Simulation summary

MoSeS (No. 164), Ru_Mo
functional: the study of a defect in HSE06 (with r2SCAN+rVV10's lattice and size correction)
donor level below the CBM (HSE06): 1.05 eV
acceptor transition level of the defect above the valence band maximum (HSE06): 1.10 eV
HSE06 energy separation between the deepest defect level and the nearest band edge: 0.26 eV

ReTe2 (No. 2), W_Te
functional: the study of a defect in HSE06 (with r2SCAN+rVV10's lattice and size correction)
donor level below the CBM (HSE06): 0.50 eV
acceptor transition level of the defect above the valence band maximum (HSE06): 0.83 eV
HSE06 energy separation between the deepest defect level and the nearest band edge: 0.36 eV

Pb3O4 (No. 135), H_i
functional: the study of a defect in HSE06 (with r2SCAN's lattice and size correction)
donor level below the CBM (HSE06): 0.50 eV
acceptor transition level of the defect above the valence band maximum (HSE06): 1.71 eV
HSE06 energy separation between the deepest defect level and the nearest band edge: 0.50 eV
HSE06 defect formation energy of interstitial hydrogen in the +1 charge state (Fermi level at the VBM, H2 gas reservoir): -1.26 eV

wurtzite AlN, Pd_Al
functional: the study of a defect in HSE06 (with r2SCAN's lattice and size correction)
donor level below the CBM (HSE06): 4.46 eV
acceptor transition level of the defect above the valence band maximum (HSE06): 2.52 eV
HSE06 energy separation between the deepest defect level and the nearest band edge: 2.52 eV